DD-r²SCAN run on GaN, H_i–Si_Ga, overall spin moment 1 μB when the defect charge is +1, 0 μB when it is 0 (remark: one charge is never the lowest (negative U); the pair isn't bound at some charges; such values missed their lab check) finished: vertical transition energy for radiative electron capture, initial charge state +1 = 0.79 eV, optical ionization energy (vertical) for electron detrapping from charge 0 = 3.28 eV, vertical emission energy for radiative hole capture at charge state 0 = 0.41 eV, vertical optical ionization energy, hole to the valence band, initial charge state +1 = 2.90 eV
HSE06 run on α-Al2O3 (space group R-3c), interstitial Ag, net spin 1 μB at charge +2 and 0 μB at charge +1 (remark: the same atoms are lower as another defect; such energies were too low in their lab check) finished: vertical transition energy for radiative electron capture, initial charge state +2 = 4.85 eV, optical ionization energy (vertical) for electron detrapping from charge +1 = 7.44 eV, vertical emission energy for radiative hole capture at charge state +1 = 0.67 eV, vertical optical ionization energy, hole to the valence band, initial charge state +2 = 3.27 eV
HSE06 run on monoclinic ZrO2, point defect Ti_Zr, overall spin moment 2 μB when the defect charge is +2, 1 μB when it is +1 (remark: the same atoms are lower as another defect; such energies were too low in their lab check) finished: vertical transition energy for radiative electron capture, initial charge state +2 = 3.53 eV
HISS run on tetragonal SrTiO3, point defect Ru_Ti, overall spin moment 3 μB when the defect charge is +1, 2 μB when it is 0 (remark: depends on the cell's size; may include a distortion of the host itself; such values missed their lab check) finished: vertical transition energy for radiative electron capture, initial charge state +1 = 0.92 eV, optical ionization energy (vertical) for electron detrapping from charge 0 = 2.90 eV, vertical emission energy for radiative hole capture at charge state 0 = 1.16 eV, vertical optical ionization energy, hole to the valence band, initial charge state +1 = 3.13 eV
HSE06 run on monoclinic HfO2 (space group P2_1/c), Ti_Hf–Mg_Hf, overall spin moment 0 μB when the defect charge is -2, 1 μB when it is -3 (remark: the pair isn't bound at some charges; such energies were too low in their lab check) finished: vertical transition energy for radiative electron capture, initial charge state -2 = 0.27 eV, optical ionization energy (vertical) for electron detrapping from charge -3 = 2.40 eV
r²SCAN run on ZnTe (space group F-43m), vacancy of Zn, net spin 0 μB at charge 0 and 1 μB at charge -1 (remark: the spin is unsure; one charge would lose its carrier to a band; such energies were too low in their lab check) finished: vertical transition energy for radiative electron capture, initial charge state 0 = 0.44 eV, vertical optical ionization energy, hole to the valence band, initial charge state 0 = 1.36 eV
HISS run on alpha-quartz SiO2 (space group P3221), Ag on Si's site, net spin 0 μB at charge -1 and 1 μB at charge -2 (remark: a lower electronic state was found; such values missed their lab check) finished: vertical transition energy for radiative electron capture, initial charge state -1 = 2.08 eV, optical ionization energy (vertical) for electron detrapping from charge -2 = 5.25 eV, vertical emission energy for radiative hole capture at charge state -2 = 3.73 eV, vertical optical ionization energy, hole to the valence band, initial charge state -1 = 6.89 eV
HSE06 run on AlN, V_Al–Mg_Al, overall spin moment 2 μB when the defect charge is 0, 3 μB when it is -1 (remark: the spin is unsure; may be a broken-symmetry spin state; such energies were too low in their lab check) finished: vertical transition energy for radiative electron capture, initial charge state 0 = 3.62 eV, optical ionization energy (vertical) for electron detrapping from charge -1 = 4.54 eV, vertical emission energy for radiative hole capture at charge state -1 = 1.06 eV, vertical optical ionization energy, hole to the valence band, initial charge state 0 = 1.98 eV
HSE06 run on A-type La2O3, point defect Ge_La, overall spin moment 1 μB when the defect charge is -2, 0 μB when it is -3 (remark: one charge is never the lowest (negative U); it has rearranged away from the named sites; such energies were too low in their lab check) finished: vertical transition energy for radiative electron capture, initial charge state -2 = 0.12 eV, optical ionization energy (vertical) for electron detrapping from charge -3 = 1.97 eV
HSE06 run on Si, Se_Si–B_Si, overall spin moment 0 μB when the defect charge is +1, 1 μB when it is 0 (remark: such energies were too low in their lab check) finished: vertical transition energy for radiative electron capture, initial charge state +1 = 0.24 eV, optical ionization energy (vertical) for electron detrapping from charge 0 = 0.30 eV, vertical emission energy for radiative hole capture at charge state 0 = 0.84 eV, vertical optical ionization energy, hole to the valence band, initial charge state +1 = 0.90 eV
HISS run on MgO, point defect Ti_Mg, overall spin moment 1 μB when the defect charge is +1, 2 μB when it is 0 (remark: such values missed their lab check) finished: vertical transition energy for radiative electron capture, initial charge state +1 = 0.96 eV, optical ionization energy (vertical) for electron detrapping from charge 0 = 3.74 eV, vertical emission energy for radiative hole capture at charge state 0 = 4.07 eV, vertical optical ionization energy, hole to the valence band, initial charge state +1 = 6.85 eV
HISS run on rutile TiO2 (space group P4_2/mnm), point defect F_O, overall spin moment 0 μB when the defect charge is +1, 1 μB when it is 0 (remark: depends on the cell's size; the host also self-traps holes; such values missed their lab check) finished: vertical emission energy for radiative hole capture at charge state 0 = 2.10 eV
DD-r²SCAN run on C (space group Fd-3m), Ag on C's site, net spin 2 μB at charge -1 and 1 μB at charge -2 (remark: the spin is unsure; such values missed their lab check) finished: vertical transition energy for radiative electron capture, initial charge state -1 = 0.89 eV, optical ionization energy (vertical) for electron detrapping from charge -2 = 1.13 eV, vertical emission energy for radiative hole capture at charge state -2 = 4.46 eV, vertical optical ionization energy, hole to the valence band, initial charge state -1 = 4.70 eV
HISS run on HfZrO4 (space group Pc), H_i–Y_Zr, overall spin moment 0 μB when the defect charge is 0, 1 μB when it is -1 (remark: one charge is never the lowest (negative U); the host also self-traps holes; such values missed their lab check) finished: vertical emission energy for radiative hole capture at charge state -1 = 4.96 eV
HSE06 run on beta-Ga2O3 (space group C2/m), V_O–Hf_Ga, mean bond lengths 2.00 Å to the 6 O neighbours of the Ga site and 1.87 Å to the 3 Ga neighbours of the O site, net magnetization 1 μB at charge +2 and 0 μB at charge +1, metastable configuration of charge +2 (remark: one charge is never the lowest (negative U); the pair isn't bound at some charges; the host also self-traps holes; such energies were too low in their lab check) finished: vertical emission energy for radiative hole capture at charge state +1 = 0.23 eV, vertical optical ionization energy, hole to the valence band, initial charge state +2 = 2.98 eV
HSE06 run on GaP, point defect Ga_P, overall spin moment 1 μB when the defect charge is -1, 0 μB when it is -2 (remark: such energies were too low in their lab check) finished: vertical transition energy for radiative electron capture, initial charge state -1 = 0.74 eV, optical ionization energy (vertical) for electron detrapping from charge -2 = 1.30 eV, vertical emission energy for radiative hole capture at charge state -2 = 0.96 eV, vertical optical ionization energy, hole to the valence band, initial charge state -1 = 1.52 eV
HISS run on zinc-blende CdTe (space group F-43m), Ti on Cd's site, net spin 1 μB at charge +1 and 2 μB at charge 0 (remark: such values missed their lab check) finished: vertical transition energy for radiative electron capture, initial charge state +1 = 0.96 eV, optical ionization energy (vertical) for electron detrapping from charge 0 = 1.57 eV, vertical emission energy for radiative hole capture at charge state 0 = 0.28 eV, vertical optical ionization energy, hole to the valence band, initial charge state +1 = 0.89 eV
r²SCAN run on 4H-SiC (space group P63mc), S on C's site next to a vacancy of C, on the hexagonal site of C and the hexagonal site of C, net spin 1 μB at charge +1 and 0 μB at charge 0 (remark: such energies were too low in their lab check) finished: vertical transition energy for radiative electron capture, initial charge state +1 = 0.78 eV, optical ionization energy (vertical) for electron detrapping from charge 0 = 1.80 eV, vertical emission energy for radiative hole capture at charge state 0 = 0.80 eV, vertical optical ionization energy, hole to the valence band, initial charge state +1 = 1.83 eV
r²SCAN run on zircon (ZrSiO4), point defect N_O, overall spin moment 0 μB when the defect charge is +1, 1 μB when it is 0 (remark: one charge is never the lowest (negative U); the same atoms are lower as another defect; the spin is unsure; a lower electronic state was found; such energies were too low in their lab check) finished: vertical transition energy for radiative electron capture, initial charge state +1 = 0.44 eV, vertical optical ionization energy, hole to the valence band, initial charge state +1 = 4.79 eV
r²SCAN run on cubic Y2O3 (space group Ia-3), Co on Y's site, on the Y site with 6 O neighbours at a mean 2.28 Å, net spin 3 μB at charge -1 and 2 μB at charge -2, in a metastable form at charge -1 (remark: the host also self-traps holes; such energies were too low in their lab check) finished: vertical emission energy for radiative hole capture at charge state -2 = 2.58 eV
DD-r²SCAN run on ZnSe, point defect Se_Zn, overall spin moment 0 μB when the defect charge is +2, 1 μB when it is +1 (remark: a lower electronic state was found; such values missed their lab check) finished: vertical transition energy for radiative electron capture, initial charge state +2 = 1.58 eV, vertical optical ionization energy, hole to the valence band, initial charge state +2 = 1.23 eV
DD-r²SCAN run on Cu2O (space group Pn-3m), Mg on Cu's site, net spin 1 μB at charge 0 and 0 μB at charge -1, in a metastable form at charge 0 (remark: such values missed their lab check) finished: vertical transition energy for radiative electron capture, initial charge state 0 = 0.26 eV, optical ionization energy (vertical) for electron detrapping from charge -1 = 0.63 eV, vertical emission energy for radiative hole capture at charge state -1 = 1.51 eV, vertical optical ionization energy, hole to the valence band, initial charge state 0 = 1.88 eV
DD-r²SCAN run on beta-Si3N4 (space group P6_3/m), Si_N–B_Si, 3-fold Si-coordinated N site, mean distance 1.74 Å, total magnetic moment 1 μB for q = -1 and 0 μB for q = -2, metastable configuration for q = -1 (remark: one charge is never the lowest (negative U); the same atoms are lower as another defect; such values missed their lab check) finished: vertical transition energy for radiative electron capture, initial charge state -1 = 1.77 eV, optical ionization energy (vertical) for electron detrapping from charge -2 = 3.68 eV, vertical emission energy for radiative hole capture at charge state -2 = 3.27 eV, vertical optical ionization energy, hole to the valence band, initial charge state -1 = 5.18 eV
HSE06 run on 2H-MoS2 (space group P6_3/mmc), point defect F_S, overall spin moment 0 μB when the defect charge is +1, 1 μB when it is 0 (remark: such energies were too low in their lab check) finished: vertical transition energy for radiative electron capture, initial charge state +1 = 0.48 eV, optical ionization energy (vertical) for electron detrapping from charge 0 = 1.23 eV, vertical emission energy for radiative hole capture at charge state 0 = 0.11 eV, vertical optical ionization energy, hole to the valence band, initial charge state +1 = 0.85 eV